Simulation summary

An O atom (bonded to 3 In and 1 Ga at 2.06 to 2.26 Å) in amorphous multicomponent oxide with In, Ga and Zn cations in a mole ratio of 3:2:1 (pristine structure from quench run 4) was studied in r2SCAN (remark: such values missed their lab check; a learned potential made the glass), where its quadrupole coupling C_Q of ¹⁷O equals -2.58 MHz and its field-gradient asymmetry η equals 0.67.
Within LAK on r2SCAN geometries, an O atom (bonded to 1 In and 3 Ga; 2.52 Å from the defect) at an O vacancy holding one H (charge +1; as H on metal; the missing O was bonded to 1 In and 2 Ga; nearest metals Ga at 1.9 Å, In at 2.3 Å, Ga at 2.5 Å, Ga at 2.8 Å and Ga at 3.5 Å) in amorphous In-Ga oxide (In:Ga = 1:2) (remark: such values missed their lab check; a learned potential made the glass) is found to have a quadrupole coupling C_Q of ¹⁷O of 1.84 MHz.